Computed values

At the r2SCAN+rVV10 level, a neutral vacancy on the S sublattice (VS) (site 1 of 2) in Pb₄S₂SeTe (Pm, #6) (32-atom cell, from the pure elements) shows a formation energy E_f of 2.7 eV.
At the HSE06+D3 level, ordered Hf₀.₈Zr₀.₂S₂ (C2/m, #12) shows an average layer-to-layer distance of 6.022 Å.